formula; theory; remark; static permittivity of the film's bulk crystal along the normal; electronic permittivity of the film's bulk crystal along the normal
Ta2O5(100) (C2/c) grown on MoO2(101) (P42/mnm); r2SCAN+rVV10; this method missed its lab check; 28.0; 5.12
BaF2(111) (Fm-3m) grown on WSi2(110) (I4/mmm); r2SCAN+rVV10; this method missed its lab check; 7.33; 2.30
Al2O3(01-12) (R-3c) grown on TaN(100) (Fm-3m); r2SCAN+rVV10; this method missed its lab check; 9.78; 3.11
Si2N2O(010) (Cmc21) grown on Au(111) (Fm-3m); r2SCAN+rVV10; this method missed its lab check; 6.12; 3.27